Calculated properties

Crystal  Space group  Case  Theory  Remark  Substitution energy [eV]
TaS2  R-3m  N-on-S substitution (N_S) (site 2 of 2), substitution level 1/16  PET-OMat-S (machine-learned potential)  doubtful: it includes the strain energy of another functional's geometry  0.18
MoN  P63/mmc  O-on-N substitution (O_N), substitution level 1/16  PBE  -  -0.50